DFT results

[r2SCAN] trigonal Si2Ta (space group P3212, #153), Li-for-Si substitution (LiSi), substituted fraction x = 1/18: unit-cell edge length a = 4.778 Å, length of lattice vector c = 6.587 Å, average distance from the impurity site to the 14 nearest atoms = 2.834 Å, atomic volume change ΔΩ/Ω0 = 0.420 %
[r²SCAN+D3(BJ)] monoclinic Pt2S2Se4Sn (space group Cm, #8): unit-cell edge length a = 19.13 Å, lattice parameter b = 3.698 Å, length of lattice vector c = 5.640 Å